r2SCAN+rVV10 predicts that ordered Sb₂Te₁.₅Se₁.₅ in Cm, no. 8 has a bulk over shear modulus of 1.58, a longitudinal sound speed of 3.10 km/s, a transverse sound speed of 1.82 km/s, a mean sound speed of 2.01 km/s, a Debye temperature of 193 K and a minimum lattice thermal conductivity of 0.39 W/(m K).